formula, symmetry, case, functional, remark, result
Ti3C2Ge MAX phase, -, -, r2SCAN+SOC, -, density of states within about 0.4 eV of the Fermi level 0.310 states/eV per atom
Ta6AgAu3, Amm2, -, PET-OMat-S (machine-learned potential), -, shear modulus (Hill average) 62.70 GPa; Young's modulus (Hill average) 168.4 GPa; highest zone-centre vibration of the computed cell 176.6 cm⁻¹; energy of mixing from Ta3Au2 and Ta3Ag2 in the I4/mmm structure -2.930 meV/atom; Poisson's ratio (Hill average) 0.343; longitudinal speed of sound in a polycrystal 3.974 km/s
Y6AlGaN2, Fm-3m, -, PBEsol, -, volume 20.9 Å³/atom
Ru2PtNi, Cmmm, "+2.4% biaxial strain in the (100) plane, other dimensions held", LDA, -, calculated band gap 0.00 eV
Mg2ZnCdSe4, Cm, -, HISS, -, hole mass (harmonic mean over directions) 0.476 m_e; shear modulus (Hill average) 20.29 GPa; Young's modulus (Hill average) 54.22 GPa; highest zone-centre vibration of the computed cell 301.4 cm⁻¹; energy of mixing from MgCdSe2 and MgZnSe2 in the Cm structure 6.141 meV/atom; Poisson's ratio (Hill average) 0.336
TiTa2Ru, F-43m, at 9 GPa, MS2, -, density of states within about 0.2 eV of the Fermi level 0.970 states/eV per atom; mean Fermi velocity 4.659 10⁵ m/s
Ti6PdPt, Pm-3, +2.25% biaxial strain in the (110) plane, EAM (force field), -, lowest optical phonon at the zone centre (negative if imaginary) 59.65 cm⁻¹
GaSb3Se4Te2, R3m, +0.8% biaxial strain in the (0001) plane, optB88-vdW, -, "density of states within about 0.2 eV of the Fermi level 0.090 states/eV per atom; energy relative to the unstrained cell 0.635 meV/atom; mean in-plane stress, positive in tension 0.559 GPa"
Sr3PCl3, Pm-3m, -, r2SCAN, -, hole mass (harmonic mean over directions) 0.461 m_e; shear modulus (Hill average) 24.17 GPa; Young's modulus (Hill average) 59.55 GPa; elastic constant C11 89.86 GPa; elastic constant C12 10.62 GPa
Mg4TaNbN6, C2, -, PBEsol, -, electron effective mass 0.60 m_e
Mg4PtZnGe2, P-6m2, -, r2SCAN, -, density 5.686 g/cm³; mean distance to the nearest neighbour 2.687 Å; lattice constant a 4.427 Å; lattice constant c 8.655 Å; mean distance from the Zn site to its 11 nearest neighbours 2.844 Å
L12-ordered CoPd3, -, -, PBEsol, -, volume 13.7 Å³/atom
GaPSSe3, P1, -, HSE06, -, transverse speed of sound in a polycrystal 1.956 km/s; elastic Debye temperature 216.7 K
BaPd2Sn2, C2/m, -, MACE-MPA-0 (machine-learned potential), -, volume 26.2 Å³/atom
BiSb3Ge2O10, P1, -, MACE-MPA-0 (machine-learned potential), -, elastic Debye temperature 238.4 K
CaCuPtSi2, I-4m2, -1.2% biaxial strain in the (001) plane, HSEsol, -, calculated band gap 0.00 eV
SnGe, Imm2, -, LDA, -, volume 27.2 Å³/atom
Pb2Sn2Se2TeS, Cm, +0.8% uniaxial strain along [010], r2SCAN0, -, "calculated smallest direct gap 1.460 eV; energy relative to the unstrained cell 0.317 meV/atom; uniaxial stress, positive in tension 0.397 GPa"
Ta2RuAl, Immm, on the lattice of Mo2RuAl, r2SCAN, -, resistivity at 300 K 18.3 μΩ cm
LaNiSb2, P4/nmm, -0.5% biaxial strain in the (110) plane, r2SCAN, -, lattice constant a 4.420 Å; lattice constant c 10.03 Å; density 7.473 g/cm³; mean distance to the nearest neighbour 2.868 Å; shortest distance from La to its first shell of neighbours 3.284 Å; longest distance from La to its first shell of neighbours 3.676 Å
MgHfO3, Cmcm, -, LDA, -, volume 10.7 Å³/atom
Na2LaO6I, R-3, "+2% biaxial strain in the (11-20) plane, other dimensions held", MACE-MPA-0 (machine-learned potential), -, "energy relative to the unstrained cell 6.064 meV/atom; mean in-plane stress, positive in tension 3.250 GPa"
Y2Ni2Te, P-6m2, -2% biaxial strain in the (0001) plane, r2SCAN, without LO-TO splitting, highest zone-center phonon 272 cm-1
InGa3S4Te2, Cm, -, optPBE-vdW, -, electron effective mass 0.23 m_e
MgIn2SnAs4, I-42m, -, SCAN+rVV10, -, electron effective mass 0.04 m_e
TiWCu, P4/nmm, +3.6% biaxial strain in the (110) plane, AM05, -, "density of states within about 0.2 eV of the Fermi level 0.553 states/eV per atom; energy relative to the unstrained cell 35.46 meV/atom; mean in-plane stress, positive in tension 10.51 GPa"
Pb2Hg2S3Se, R-3m, -, PBEsol, -, density of states within about 0.2 eV of the Fermi level 0.097 states/eV per atom
NbO2At, Cmcm, -, r2SCAN+D3(BJ), -, calculated band gap 0.00 eV
Cu2ZnGeSe3Te, Cm, on the lattice of Cu2CdGeSe3Te, optB86b-vdW, -, density of states within about 0.2 eV of the Fermi level 0.093 states/eV per atom
AgZnInS3, Cm, -, PBEsol, -, formation energy -0.55 eV/atom
SrRhGa6, P4/mmm, -, r2SCAN, -, resistivity from phonons at 300 K (in the basal plane) 17.38 μΩ cm; resistivity from phonons at 300 K (along c) 38.26 μΩ cm; electron-phonon coupling constant λ 0.521; electrons' mean free path at 300 K 7.338 nm
Ba4GeS5, I4, -, MS1, doubtful: the cell isn't fully relaxed, electron effective mass 0.51 m_e